First-principles data

According to the study of doping limits (r2SCAN+rVV10, against HSE06's band edges), CaSb4Te7 [P-3m1] has an E_CBM − E_pin for n-type doping of 0.563 eV and a p-type Fermi-level pinning energy above the valence-band maximum of 0.20 eV.
According to the study of doping limits (r2SCAN, against HSE06's band edges), Ba2ThS4 [Pbam] has an E_CBM − E_pin for n-type doping of -0.19 eV, a p-type Fermi-level pinning energy above the valence-band maximum of 1.01 eV and a max(n-type doping limit below CBM, p-type doping limit above VBM) of 1.01 eV.
According to the study of doping limits (r2SCAN+rVV10, against HSE06's band edges), tetragonal Ag2HgGeSe4 [#121] has an E_CBM − E_pin for n-type doping of -0.139 eV and a p-type Fermi-level pinning energy above the valence-band maximum of 0.19 eV.
At the the study of doping limits (r2SCAN, against HSE06's band edges) level, orthorhombic strontium zirconium trioxide [#62] shows an E_CBM − E_pin for n-type doping of -0.37 eV and a p-type Fermi-level pinning energy above the valence-band maximum of 1.06 eV.
According to the study of doping limits (r2SCAN, against HSE06's band edges), β-tellurium(VI) oxide has an E_CBM − E_pin for n-type doping of -2.06 eV and a p-type Fermi-level pinning energy above the valence-band maximum of 1.03 eV.
At the the study of doping limits (r2SCAN+rVV10, against HSE06's band edges) level, orthorhombic Ho2TeSe2 [#71] shows an E_CBM − E_pin for n-type doping of -0.541 eV and a p-type Fermi-level pinning energy above the valence-band maximum of 0.46 eV.
At the the study of doping limits (r2SCAN, against HSE06's band edges) level, tetragonal gallium bismuth phosphide (Ga2BiP) [#122] shows an E_CBM − E_pin for n-type doping of -0.29 eV, a p-type Fermi-level pinning energy above the valence-band maximum of -0.75 eV and a max(n-type doping limit below CBM, p-type doping limit above VBM) of -0.29 eV.
According to the study of doping limits (r2SCAN+rVV10, against HSE06's band edges), Al4Sb3As [I-42m] has an E_CBM − E_pin for n-type doping of -0.25 eV and a p-type Fermi-level pinning energy above the valence-band maximum of -0.45 eV.
At the the study of doping limits (r2SCAN, against HSE06's band edges) level, trirutile zinc antimonate shows an E_CBM − E_pin for n-type doping of -1.439 eV and a p-type Fermi-level pinning energy above the valence-band maximum of 1.56 eV.
According to the study of doping limits (r2SCAN+rVV10, against HSE06's band edges), monoclinic Rb3SmP2S8 [#4] has an E_CBM − E_pin for n-type doping of 0.73 eV.
At the the study of doping limits (r2SCAN+rVV10, against HSE06's band edges) level, monoclinic strontium yttrium bismuth selenide (SrYBiSe4) [#10] shows an E_CBM − E_pin for n-type doping of 0.63 eV, a p-type Fermi-level pinning energy above the valence-band maximum of 0.53 eV and a max(n-type doping limit below CBM, p-type doping limit above VBM) of 0.63 eV.
At the the study of doping limits (r2SCAN+rVV10, against HSE06's band edges) level, monoclinic Cu2CdSnSe2S2 [#5] shows an E_CBM − E_pin for n-type doping of 0.233 eV and a p-type Fermi-level pinning energy above the valence-band maximum of 0.08 eV.
According to the study of doping limits (r2SCAN+rVV10, against HSE06's band edges), monoclinic dialuminum tritelluride [#9] has an E_CBM − E_pin for n-type doping of 0.26 eV and a p-type Fermi-level pinning energy above the valence-band maximum of -0.17 eV.
At the the study of doping limits (r2SCAN, against HSE06's band edges) level, orthorhombic calcium scandium oxide [#62] shows an E_CBM − E_pin for n-type doping of -0.03 eV and a p-type Fermi-level pinning energy above the valence-band maximum of 0.65 eV.
At the the study of doping limits (r2SCAN+rVV10, against HSE06's band edges) level, HgZn3Te4 [P-43m] shows an E_CBM − E_pin for n-type doping of 0.40 eV and a p-type Fermi-level pinning energy above the valence-band maximum of -0.44 eV.
According to the study of doping limits (r2SCAN+rVV10, against HSE06's band edges), monoclinic Ag2HgSnTe3S [#8] has an E_CBM − E_pin for n-type doping of 0.06 eV and a p-type Fermi-level pinning energy above the valence-band maximum of 0.14 eV.
According to the study of doping limits (r2SCAN, against HSE06's band edges), rhombohedral lead magnesium oxide (PbMgO3) [#161] has an E_CBM − E_pin for n-type doping of -0.93 eV and a p-type Fermi-level pinning energy above the valence-band maximum of 1.65 eV.
According to the study of doping limits (r2SCAN+rVV10, against HSE06's band edges), tetragonal copper mercury indium telluride (Cu3Hg2In3Te8) [#81] has an E_CBM − E_pin for n-type doping of 0.271 eV and a p-type Fermi-level pinning energy above the valence-band maximum of -0.05 eV.
At the the study of doping limits (r2SCAN, against HSE06's band edges) level, trigonal AgSbTeO6 [#163] shows an E_CBM − E_pin for n-type doping of 0.06 eV and a p-type Fermi-level pinning energy above the valence-band maximum of 0.75 eV.
According to the study of doping limits (r2SCAN, against HSE06's band edges), FeSi-type ruthenium monosilicide has an E_CBM − E_pin for n-type doping of -0.30 eV, a p-type Fermi-level pinning energy above the valence-band maximum of -1.18 eV and a doping limit (lesser of n-type and p-type) of -1.18 eV.
According to the study of doping limits (r2SCAN+rVV10, against HSE06's band edges), monoclinic barium tin sulfide (BaSnS2) [#14] has an E_CBM − E_pin for n-type doping of 0.453 eV.
At the the study of doping limits (r2SCAN+rVV10, against HSE06's band edges) level, orthorhombic ZnGeAsP [#24] shows an E_CBM − E_pin for n-type doping of 0.47 eV, a p-type Fermi-level pinning energy above the valence-band maximum of -0.27 eV and a doping limit (lesser of n-type and p-type) of -0.27 eV.
At the the study of doping limits (r2SCAN+rVV10, against HSE06's band edges) level, monoclinic ordered Hf0.5Zr0.5S3 [#6] shows an E_CBM − E_pin for n-type doping of -0.61 eV and a p-type Fermi-level pinning energy above the valence-band maximum of -0.37 eV.
According to the study of doping limits (r2SCAN, against HSE06's band edges), NaGe2N3 [Cmc21] has an E_CBM − E_pin for n-type doping of -0.29 eV, a p-type Fermi-level pinning energy above the valence-band maximum of 0.92 eV and a doping limit (lesser of n-type and p-type) of -0.29 eV.
At the the study of doping limits (r2SCAN+rVV10, against HSE06's band edges) level, trigonal Sn2As2Se5 [#164] shows an E_CBM − E_pin for n-type doping of 0.95 eV and a p-type Fermi-level pinning energy above the valence-band maximum of 0.30 eV.
At the the study of doping limits (r2SCAN, against HSE06's band edges) level, MgZnTi2O6 [R3] shows an E_CBM − E_pin for n-type doping of 0.75 eV and a p-type Fermi-level pinning energy above the valence-band maximum of 2.16 eV.
At the the study of doping limits (r2SCAN, against HSE06's band edges) level, orthorhombic SrCaSn intermetallic [#62] shows an E_CBM − E_pin for n-type doping of -0.75 eV, a p-type Fermi-level pinning energy above the valence-band maximum of -0.58 eV and a max(n-type doping limit below CBM, p-type doping limit above VBM) of -0.58 eV.
According to the study of doping limits (r2SCAN+rVV10, against HSE06's band edges), chalcopyrite copper gallium ditelluride has an E_CBM − E_pin for n-type doping of 0.766 eV and a p-type Fermi-level pinning energy above the valence-band maximum of -0.42 eV.
At the the study of doping limits (r2SCAN+rVV10, against HSE06's band edges) level, hexagonal barium gallium nitride (Ba3GaN3) [#176] shows an E_CBM − E_pin for n-type doping of -0.93 eV and a p-type Fermi-level pinning energy above the valence-band maximum of 0.86 eV.
According to the study of doping limits (r2SCAN, against HSE06's band edges), tetragonal beryllium tin phosphide (BeSnP2) [#122] has an E_CBM − E_pin for n-type doping of -0.05 eV, a p-type Fermi-level pinning energy above the valence-band maximum of -0.10 eV and a doping limit (lesser of n-type and p-type) of -0.10 eV.
At the the study of doping limits (r2SCAN, against HSE06's band edges) level, brownmillerite barium indium oxide shows an E_CBM − E_pin for n-type doping of -0.32 eV and a p-type Fermi-level pinning energy above the valence-band maximum of 0.23 eV.
According to the study of doping limits (r2SCAN, against HSE06's band edges), monoclinic sodium tin sulfide (Na4Sn3S8) [#15] has an E_CBM − E_pin for n-type doping of 0.41 eV and a p-type Fermi-level pinning energy above the valence-band maximum of 0.74 eV.